{"formula": "Sn5Ni5NbZr4", "sg": "R3m", "case": "aluminum-for-tin substitution (Al_{Sn}) (site 5 of 5), on 1 of 15 sublattice sites", "xc": "GGA-PBEsol", "density of states within about 0.4 eV of the Fermi level [states/eV per atom]": 0.262}
{"formula": "InAl3Zn4Rh4Ir4", "sg": "P-42m", "xc": "r2SCAN+SOC", "remark": "doubtful", "density of states within about 0.4 eV of the Fermi level [states/eV per atom]": 0.294}
{"formula": "Sn3Pd3Mg2", "sg": "P6_3/mcm", "case": "cadmium-for-magnesium substitution (Cd_{Mg}), on 1 of 8 sublattice sites", "xc": "GGA-PBEsol", "density of states within about 0.4 eV of the Fermi level [states/eV per atom]": 0.331}
{"formula": "Rh4LaGe2", "sg": "P4_2/mnm", "case": "neutral rhodium vacancy (V_{Rh}), 28-site supercell", "xc": "optB88-vdW", "density of states within about 0.4 eV of the Fermi level [states/eV per atom]": 0.736}
{"formula": "A15 PdV3", "sg": "Pm-3n", "case": "rhenium-for-vanadium substitution (Re_{V}), on 1 of 24 sublattice sites", "xc": "GGA-PBEsol", "density of states within about 0.4 eV of the Fermi level [states/eV per atom]": 1.309}
{"formula": "CuBaO2", "sg": "P4/mmm", "case": "neutral barium vacancy (V_{Ba}), 32-site supercell", "xc": "GAM", "density of states within about 0.4 eV of the Fermi level [states/eV per atom]": 0.717}
{"formula": "Sn3Ge5Si4", "sg": "Pm", "case": "boron-for-silicon substitution (B_{Si}) (next to 3 Ge and 1 Si), 12.5% B-doped", "xc": "r²SCAN", "density of states within about 0.4 eV of the Fermi level [states/eV per atom]": 0.125}
{"formula": "Ga3Pd2Ca3Ge", "sg": "P31m", "case": "neutral germanium on the gallium site (Ge_{Ga}), 27-site supercell", "xc": "HSE06", "density of states within about 0.4 eV of the Fermi level [states/eV per atom]": 0.314}
{"formula": "Cu4Te2S", "sg": "P2_1/m", "xc": "HSE06", "density of states within about 0.4 eV of the Fermi level [states/eV per atom]": 0.364}
{"formula": "Ra2VNbO6", "sg": "I4/mmm", "xc": "GGA-PBEsol", "remark": "not the ground state", "density of states within about 0.4 eV of the Fermi level [states/eV per atom]": 0.328, "spin polarisation near the Fermi level [%]": 64.96, "largest spin moment on one atom [μB]": 1.348}
{"formula": "Mg4Rh3Ni", "sg": "R-3m", "xc": "HISS", "density of states within about 0.4 eV of the Fermi level [states/eV per atom]": 0.340}
{"formula": "Mo3TiS5Se3", "sg": "Cm", "case": "neutral selenium on the sulfur site (Se_{S}) (site 2 of 5), 24-site supercell", "xc": "OFR2", "density of states within about 0.4 eV of the Fermi level [states/eV per atom]": 0.299}